crystal & system & method & remark & adsorption energy of the reactant before it reacts (negative values mean binding) [eV] & ΔE$_{rxn}$ from the separated reactants to the separated products [eV] & energy change from separated reactants to products still adsorbed on the surface [eV] & energy required to desorb the gaseous product [eV] \\
\hline
Ge(001) surface with a 2×1 surface unit cell and H termination & reaction GeH4(g) + H* → GeH3* + H2(g) (exchange with a surface group; the molecule's Ge atom gives one of its own H atoms to the leaving group, and takes the surface's) at a surface Ge atom, periodic surface cell, 2.56 nm² & r2SCAN+rVV10 & not checked against measurements & -0.21 & -0.43 & -0.48 & 0.05 \\